Simulation summary

With transition-state theory on optB88-vdW//r2SCAN+rVV10 (no better than guessing on published processes), we obtain for the initial uptake of trichloro(cyclopentadienyl)hafnium after the inhibitor bis(dimethylamino)dimethylsilane (100 Pa; a layer with a one-molecule gap in each cell wherever it stays) on bare Ru(0001) surface relative to amorphous HfO₂ with 6.7 OH nm⁻² (precursor at 10 Pa) (remark: r2SCAN+rVV10 missed its lab check on sticking probabilities; first steps on ideal surfaces, not a film's selectivity; one patch of a glass that a learned potential made; this approach missed its lab check on selectivity; uptake on HfO2 may be too high; uptake on Ru(0001) may be too high) a log10(R_Ru(0001)/R_HfO₂) for uptake at 150 °C of 0.0 and a log10(R_Ru(0001)/R_HfO₂) for uptake at 250 °C of 0.0.